Simulation summary

According to MACE-MPA-0 (machine-learned potential), ZrHf₂TiO₈ [P1̄, No. 2] has a ZrTi₃O₈–ZrHf₃O₈ mixing energy (C2/m endmembers as reference) of 16.63 meV/atom.

According to optB88-vdW, ZrHfTi₂O₈ [P1̄, No. 2] has a ZrTi₃O₈–ZrHf₃O₈ mixing energy (C2/m endmembers as reference) of 6.064 meV/atom.